DFT results

According to r2SCAN, Th2Zn (space group I4/mcm) has a ΔEf of -0.17 eV atom⁻¹.